Calculated properties

- RuAl in Pm-3m, pair of substitutional titanium (replacing aluminum) and interstitial oxygen atoms, CsCl prototype, 108-site cell, d = 4.52 Å, non-overlapping host neighbour shells, O neighbours: 2 Al + 1 Ru: r²SCAN closest O-Al contact 1.81 angstrom